Simulation summary

ferroelectric orthorhombic (Pca2_1) HfO$_2$(001) sandwiched between short-circuited Si-terminated CoSi$_2$(001) electrodes, ferroelectric: 8 cation layers, single domain, electrodes: fluorite-type CoSi$_2$ strained to the ferroelectric, interfaces: abrupt, polarization reference: cubic fluorite by r2SCAN+rVV10 (remark: not checked against measurements; the electrode is strained by up to 5.6%) → bulk-normalized out-of-plane polarization at the film's midplane 100 %
tetragonal (P4mm) BaTiO$_3$(001) sandwiched between short-circuited Pt(001) electrodes, 9 cation planes thick, ending in BaO, fcc Pt strained to fit the film, abrupt single-domain model by r2SCAN+rVV10 (remark: not checked against measurements; the film is so thin that its interfaces distort its middle) → bulk-normalized out-of-plane polarization at the film's midplane 120 %
shorted metal/Al$_{0.67}$Sc$_{0.33}$N/metal structure ((0001)-oriented wurtzite film, Ru(0001) electrodes), 6 cation monolayers, zigzag-chain minority-cation order, hcp Ru epitaxially strained to the film, abrupt interfaces, single-domain state by r2SCAN+rVV10 (remark: not checked against measurements; the film is so thin that its interfaces distort its middle) → bulk-normalized out-of-plane polarization at the film's midplane 102 %
tetragonal (P4mm) BaTiO$_3$(001) sandwiched between SrO-terminated SrRuO$_3$(001) electrodes under short-circuit conditions, thickness 17 cation planes, terminated by TiO$_2$, in-plane biaxial strain -0.6%, SrRuO$_3$ in the cubic perovskite structure strained to match the ferroelectric, abrupt junctions, single-domain state by r2SCAN+rVV10 (remark: not checked against measurements) → bulk-normalized out-of-plane polarization at the film's midplane 69 %
ferroelectric Pca2_1 HfO$_2$(001) film sandwiched between O-terminated RuO$_2$(100) electrodes under short-circuit conditions, 8 cation planes thick, rutile RuO2 strained to fit the film, abrupt single-domain model, polarization counted from cubic fluorite by r2SCAN+rVV10 (remark: not checked against measurements; an electrode reconstructed) → bulk-normalized out-of-plane polarization at the film's midplane 70 %
a shorted capacitor of polar (Pca21) Hf0.5Zr0.5O2 (001) between CoAl(110) electrodes, 8 cation planes thick, ordered alloy, CsCl-type CoAl strained to fit the film, abrupt single-domain model, polarization counted from cubic fluorite by r2SCAN+rVV10 (remark: not checked against measurements; the electrode is strained by up to 6.9%) → bulk-normalized out-of-plane polarization at the film's midplane 119 %
ferroelectric Pca2_1 HfO$_2$(001) film sandwiched between B-terminated TiB$_2$(0001) electrodes under short-circuit conditions, t$_{FE}$ = 8 cation layers, TiB$_2$ (AlB$_2$ type) strained to the FE, abrupt interfaces, single domain, P referenced to Fm-3m fluorite by r2SCAN+rVV10 (remark: not checked against measurements) → bulk-normalized out-of-plane polarization at the film's midplane 116 %
wurtzite Al$_{0.67}$Sc$_{0.33}$N(0001) capacitor with short-circuited Pt(111) electrodes, 8 cation planes thick, ordered alloy with zigzag chains of the rarer cation, at +2% biaxial strain, fcc Pt strained to fit the film, abrupt single-domain model by r2SCAN+rVV10 (remark: not checked against measurements) → bulk-normalized out-of-plane polarization at the film's midplane 101 %
tetragonal (P4mm) KNbO$_3$(001) sandwiched between MoO$_2$-terminated SrMoO$_3$(001) electrodes under short-circuit conditions, 17 cation layers, KO-terminated, cubic perovskite SrMoO$_3$ strained to match the film, abrupt interfaces, single domain by r2SCAN+rVV10 (remark: not checked against measurements; carriers spilled into the film in r2SCAN+rVV10, so barriers and fields reflect a pinned band edge, not the interface) → bulk-normalized out-of-plane polarization at the film's midplane 84 %
wurtzite-type GaN(0001) capacitor with O-terminated RuO$_2$(101) electrodes at zero bias, single polar domain, 8 cation layers thick, RuO$_2$ (rutile structure) strained to the film's in-plane lattice by r2SCAN+rVV10 (remark: not checked against measurements; the electrode is strained by up to 5.2%; an electrode reconstructed; an interface reacted) → bulk-normalized out-of-plane polarization at the film's midplane 98 %
a shorted capacitor of polar (Pca21) Hf0.5Zr0.5O2 (001) between Ti-ended TiN(111) electrodes, 8 cation planes thick, ordered alloy, rock-salt TiN strained to fit the film, abrupt single-domain model, polarization counted from cubic fluorite, with 1/2 O removed for each outermost cation at its top interface, polarized toward the top interface by r2SCAN+rVV10 (remark: not checked against measurements; the film became distorted at an interface) → bulk-normalized out-of-plane polarization at the film's midplane 93 %
a shorted capacitor of tetragonal (P4mm) KNbO3 (001) between TiC(001) electrodes, 16 cation planes thick, ending in NbO2 below and KO above, rock-salt TiC strained to fit the film, abrupt single-domain model, polarized away from the top interface by r2SCAN+rVV10 (remark: not checked against measurements; the electrode is strained by up to 8.1%; carriers spilled into the film in r2SCAN+rVV10, so barriers and fields reflect a pinned band edge, not the interface) → bulk-normalized out-of-plane polarization at the film's midplane 44 %